Simulation summary

Q: What does PBE0-D3(BJ)/SMD//B3LYP-D4 give for hydrolysis of the Si–N bond in the silicon nitride cluster model Si(NHSiH3)(NH2)2-NHSiH3 by water in aqueous solution (3 additional explicit water molecules, pure water, associative mechanism) (remark: this method missed its lab check; in ωB97M-V/SMD it lies below a neighboring minimum, so is no barrier from that side)?
A: The free energy of the H-transfer transition state TS3 relative to the isolated reactants at 25 °C is 26.9 kJ/mol and the free energy of the Si–N bond-breaking transition state TS4 relative to the isolated reactants at 25 °C is 14.6 kJ/mol.

Q: What does ωB97M-V/C-PCM//B3LYP-D4 give for the aqueous cleavage of the Si-Si bond of SiH(OSiH3)2-SiH3 (a cluster model of silicon's native oxide) by HF (3 additional explicit water molecules, 1 M etchant, associative mechanism) (remark: this method missed its lab check; in ωB97M-V/SMD it lies below a neighboring minimum, so is no barrier from that side)?
A: The Gibbs free energy change at 25 °C from the separated reactants to the third transition state (2 H transfers) is 72.9 kJ/mol.

Task: estimate the PBE0-D3(BJ)/SMD//B3LYP-D4 result for the aqueous cleavage of the Si-C bond of Si(CH3)2(OH)-CH3 (a cluster model of a low-k organosilicate) by acid hydrolysis with H3O⁺ (3 further explicit waters, etchant at 1 mol/L, dissociative path) (remark: this method missed its lab check; no saddle was found, so a constrained structure stands in for it; probably too high, as the hydronium must stay beside the bond).
Answer: ΔG(25 °C) for separated reactants → TS3 (H transfer accompanying Si–O formation) 123.9 kJ/mol

Task: estimate the PBE0-D3(BJ)/SMD//B3LYP-D4 result for the rupture of the Si–N linkage of Si(OH)3–NH2 (a molecular model of silicon nitride) on reaction with the F⁻ ion in water (2 additional explicit water molecules, 1 M etchant, associative mechanism) (remark: this method missed its lab check; in ωB97M-V/SMD it lies below a neighboring minimum, so is no barrier from that side).
Answer: free energy of the H-transfer transition state TS3 relative to the isolated reactants at 25 °C 16.6 kJ/mol

Q: What does ωB97M-V/C-PCM//B3LYP-D4 give for the aqueous cleavage of the Si-N bond of Si(OH)3-NHCH3 (a cluster model of SiCN) by OH⁻ (3 further explicit waters, etchant at 1 mol/L, associative path) (remark: this method missed its lab check; in ωB97M-V/SMD it lies below a neighboring minimum, so is no barrier from that side)?
A: The free energy of the H-transfer transition state TS3 relative to the isolated reactants at 25 °C is -0.2 kJ/mol.

Q: What does LC-ωPBE-D3(BJ)/SMD//B3LYP-D4 give for the aqueous cleavage of the Si-O bond of Si(OH)3-OSiH3 (a cluster model of SiO2) by water (helped by acetic acid) (3 further explicit waters, etchant at 1 mol/L, associative path) (remark: this method missed its lab check; in ωB97M-V/SMD it lies below a neighboring minimum, so is no barrier from that side)?
A: The free energy of the H-transfer transition state TS3 relative to the isolated reactants at 25 °C is 73.2 kJ/mol.

Task: estimate the ωB97M-V/SMD//B3LYP-D4 result for the aqueous cleavage of the Si-O bond of Si(OSiH3)(OH)2-OSiH3 (a cluster model of SiO2) by HF (1 further explicit water, etchant at 1 mol/L, associative path) (remark: this method missed its lab check; in ωB97M-V/SMD it lies below a neighboring minimum, so is no barrier from that side).
Answer: ΔG‡ for Si-O bond cleavage via TS3 measured from the separated reactants at 25 °C 35.6 kJ/mol

Task: estimate the r2SCAN-D4/SMD//B3LYP-D4 result for the Si-Si cleavage reaction between F⁻(aq) and the Si(SiH3)2(OH)-SiH3 cluster model of silicon (6 additional explicit water molecules, 1 M etchant, associative mechanism) (remark: this method missed its lab check; in ωB97M-V/SMD it lies below a neighboring minimum, so is no barrier from that side).
Answer: free energy of the H-transfer transition state TS3 relative to the isolated reactants at 25 °C 45.0 kJ/mol

Q: What does ωB97M-V/SMD//B3LYP-D4 give for the reaction in which OH⁻, accompanied by N(CH3)4⁺, splits the Si–N bond of the silicon nitride model fragment Si(NH2)2F-NHSiH3 in an aqueous medium (associative route in 1 M pre-associated etchant with 3 extra explicit solvent waters) (remark: this method missed its lab check; in ωB97M-V/SMD it lies below a neighboring minimum, so is no barrier from that side)?
A: The ΔG‡ for Si-N bond cleavage via TS3 measured from the separated reactants at 25 °C is 19.5 kJ/mol.

Q: What does ωB97M-V/SMD//B3LYP-D4 give for the aqueous-phase attack of the H2PO4⁻ ion that cleaves the Si–N bond of Si(NH2)2F-NHSiH3 (a cluster representing silicon nitride) (3 additional explicit water molecules, 1 M etchant, associative mechanism) (remark: this method missed its lab check; no saddle was found, so a constrained structure stands in for it)?
A: The ΔG‡ for Si-N bond cleavage via TS3 measured from the separated reactants at 25 °C is 19.2 kJ/mol.

Task: estimate the r2SCAN-D4/SMD//B3LYP-D4 result for the aqueous cleavage of the Si-N bond of Si(NHSiH3)(NH2)2-NHSiH3 (a cluster model of silicon nitride) by acid hydrolysis with H3O⁺ (3 further explicit waters, etchant at 1 mol/L, associative path) (remark: this method missed its lab check; in ωB97M-V/SMD it lies below a neighboring minimum, so is no barrier from that side).
Answer: Gibbs free energy change at 25 °C from the separated reactants to the third transition state (3 H transfers) -15.6 kJ/mol and ΔG‡ of TS4 (H transfer) measured from the separated reactants at 25 °C -10.8 kJ/mol

Q: What does ωB97M-V/SMD//B3LYP-D4 give for Ge–H bond cleavage by F⁻ in the germanium cluster model GeH(GeH3)(OH)–H in aqueous solution (3 additional explicit water molecules, 1 M etchant, associative mechanism) (remark: this method missed its lab check; in ωB97M-V/SMD it lies below a neighboring minimum, so is no barrier from that side)?
A: The free energy of the H-transfer transition state TS3 relative to the isolated reactants at 25 °C is 137.9 kJ/mol.

Task: estimate the ωB97M-V/SMD//B3LYP-D4 result for Si–O bond cleavage in SiF3-OSi(OH)3 (a cluster model of SiO2) by H3PO4 together with H3O⁺ in aqueous solution (associative route in 1 M pre-associated etchant with 3 extra explicit solvent waters) (remark: this method missed its lab check; in ωB97M-V/SMD it lies below a neighboring minimum, so is no barrier from that side; a structure keeps a stray imaginary mode; the vibrations don't confirm a saddle).
Answer: free energy of the H-transfer transition state TS3 relative to the isolated reactants at 25 °C 33.5 kJ/mol

Task: estimate the ωB97M-V/SMD//B3LYP-D4 result for the aqueous cleavage of the Si-N bond of SiH3-NHSiH3 (a cluster model of hydrogen-rich nitride or polysilazane) by F⁻ (3 further explicit waters, etchant at 1 mol/L, associative path) (remark: this method missed its lab check; no saddle was found, so a constrained structure stands in for it).
Answer: ΔG‡ for Si-N bond cleavage via TS3 measured from the separated reactants at 25 °C 74.9 kJ/mol

Q: What does LC-ωPBE-D3(BJ)/SMD//B3LYP-D4 give for the Si–Si cleavage step in silicon wet etching by aqueous OH⁻ with N(CH3)4⁺ (cluster model SiH(SiH3)2-SiH3) (associative route in 1 M pre-associated etchant with 3 extra explicit solvent waters) (remark: this method missed its lab check; in ωB97M-V/SMD it lies below a neighboring minimum, so is no barrier from that side)?
A: The free energy of the H-transfer transition state TS3 relative to the isolated reactants at 25 °C is 53.4 kJ/mol.

Q: What does ωB97M-V/C-PCM//B3LYP-D4 give for rupture of the Si–O bond of Si(OSiH3)2(OH)-OSiH3 (a molecular model of SiO2) by F⁻-assisted water attack in aqueous medium (3 additional explicit water molecules, 1 M etchant, associative mechanism) (remark: this method missed its lab check; in ωB97M-V/SMD it lies below a neighboring minimum, so is no barrier from that side)?
A: The free energy of the H-transfer transition state TS3 relative to the isolated reactants at 25 °C is 57.9 kJ/mol.

Task: estimate the PBE0-D3(BJ)/SMD//B3LYP-D4 result for the H3PO4-induced splitting of the Si–N bond in a water-solvated silicon nitride cluster (Si(NH2)3-NHSi(OH)3) (3 additional explicit water molecules, 1 M etchant, associative mechanism) (remark: this method missed its lab check; in ωB97M-V/SMD it lies below a neighboring minimum, so is no barrier from that side).
Answer: free energy of the H-transfer transition state TS3 relative to the isolated reactants at 25 °C -58.8 kJ/mol

Q: What does PBE0-D3(BJ)/SMD//B3LYP-D4 give for Si–O bond cleavage in Si(OSiH3)F2-OSiH3 (a cluster model of SiO2) by H2F3⁻ in aqueous solution (3 additional explicit water molecules, 1 M etchant, associative mechanism) (remark: this method missed its lab check; in ωB97M-V/SMD it lies below a neighboring minimum, so is no barrier from that side)?
A: The free energy of the H-transfer transition state TS3 relative to the isolated reactants at 25 °C is 10.7 kJ/mol.

Task: estimate the ωB97M-V/SMD//B3LYP-D4 result for the wet-etch step in which HF in water breaks the Si-O bond of the SiO2 cluster model SiF3-OSiF3 (3 additional explicit water molecules, 1 M etchant, associative mechanism) (remark: this method missed its lab check; no saddle was found, so a constrained structure stands in for it).
Answer: relative Gibbs energy of TS3 (Si-O scission and H transfer, 25 °C, separated reactants = 0) 3.5 kJ/mol

Task: estimate the r2SCAN-D4/SMD//B3LYP-D4 result for the aqueous cleavage of the Hf-O bond of Hf(OH)3-OY(OH)2(H2O) (a cluster model of doped or mixed HfO2) by HF2⁻ (extra explicit waters: 3, etchant: 1 M, path: new group binds to the metal first) (remark: this method missed its lab check; no saddle was found, so a constrained structure stands in for it; includes the metal's uptake of water; the metal may hold too few waters; forms with a further bridge, which can be much lower, were left out).
Answer: ΔG‡ for Hf-O bond cleavage via TS3 measured from the separated reactants at 25 °C -97.6 kJ/mol

Task: estimate the DLPNO-CCSD(T)/CBS//B3LYP-D4 plus ωB97M-V/SMD solvation result for the aqueous-phase reaction of HF with SiH3–OSiH3 (hydrogen silsesquioxane cluster model) that breaks the Si–O bond (3 additional explicit water molecules, 1 M etchant, associative mechanism) (remark: this method missed its lab check; no saddle was found, so a constrained structure stands in for it).
Answer: ΔG‡ for Si-O bond cleavage via TS3 measured from the separated reactants at 25 °C 25.6 kJ/mol

Task: estimate the r2SCAN-D4/SMD//B3LYP-D4 result for Si–Si bond scission by OH⁻ in water for the silicon model cluster SiF3–Si(SiH3)3 (3 additional explicit water molecules, 1 M etchant, associative mechanism) (remark: this method missed its lab check; in ωB97M-V/SMD it lies below a neighboring minimum, so is no barrier from that side).
Answer: free energy of the H-transfer transition state TS3 relative to the isolated reactants at 25 °C -55.5 kJ/mol

Task: estimate the r2SCAN-D4/SMD//B3LYP-D4 result for Si–Ge bond cleavage in Si(GeH3)2(OH)-GeH3 (a cluster model of SiGe) by HF2⁻ in aqueous solution (3 additional explicit water molecules, 1 M etchant, associative mechanism) (remark: this method missed its lab check; in ωB97M-V/SMD it lies below a neighboring minimum, so is no barrier from that side).
Answer: free energy of the H-transfer transition state TS3 relative to the isolated reactants at 25 °C 51.0 kJ/mol

Q: What does LC-ωPBE-D3(BJ)/SMD//B3LYP-D4 give for the aqueous cleavage of the Si-O bond of Si(OH)2(O⁻)-OSiH3 (a cluster model of SiO2 in an alkali) by HF with H3O⁺ (associative route in 1 M pre-associated etchant with 3 extra explicit solvent waters) (remark: this method missed its lab check; in ωB97M-V/SMD it lies below a neighboring minimum, so is no barrier from that side)?
A: The ΔG‡ for Si-O bond cleavage via TS3 measured from the separated reactants at 25 °C is -51.6 kJ/mol.